With r2SCAN, we obtain for Hf2Cr3Ir (space group P63/mmc) an ε_2^inter(0.5 eV) of 64, an ε_2^inter(0.75 eV) of 54, an ε_2^inter(1 eV) of 45, an ε_2^inter(1.25 eV) of 37, an ε_2^inter(1.5 eV) of 33 and an ε_2^inter(2 eV) of 27.

Calculations on tetragonal iron disilicide with r2SCAN yield an ε_2^inter(3 eV) of 12 and an ε_2^inter(5 eV) of 18.

With r2SCAN, we obtain for WMoCr2 (space group Fm-3m) an ε_2^inter(0.5 eV) of 27, an ε_2^inter(0.75 eV) of 32, an ε_2^inter(1 eV) of 34, an ε_2^inter(1.25 eV) of 59, an ε_2^inter(1.5 eV) of 39 and an ε_2^inter(2 eV) of 33.

Calculations on Sc2ZrGa3 (space group Cmmm) with r2SCAN yield an ε_2^inter(3 eV) of 16 and an ε_2^inter(5 eV) of 7.7.

With r²SCAN+rVV10, we obtain for cadmium polonide (space group F-43m) an ε_2^inter(0.5 eV) of 2.8, an ε_2^inter(0.75 eV) of 2.7, an ε_2^inter(1 eV) of 2.8, an ε_2^inter(1.25 eV) of 3.0, an ε_2^inter(1.5 eV) of 3.3 and an ε_2^inter(2 eV) of 5.3.

With r2SCAN, we obtain for Hf2TiNi3 (space group Pmmn) an ε_2^inter(0.5 eV) of 65, an ε_2^inter(0.75 eV) of 49, an ε_2^inter(1 eV) of 37, an ε_2^inter(1.25 eV) of 29, an ε_2^inter(1.5 eV) of 26 and an ε_2^inter(2 eV) of 19.

Calculations on Ca3Ir2Cu2Si4 (space group Immm) with r2SCAN yield an ε_2^inter(3 eV) of 8.2 and an ε_2^inter(5 eV) of 7.8.

With r2SCAN, we obtain for TiVMo6 (space group P4/mmm) an ε_2^inter(0.5 eV) of 73, an ε_2^inter(0.75 eV) of 47, an ε_2^inter(1 eV) of 40, an ε_2^inter(1.25 eV) of 37, an ε_2^inter(1.5 eV) of 34 and an ε_2^inter(2 eV) of 29.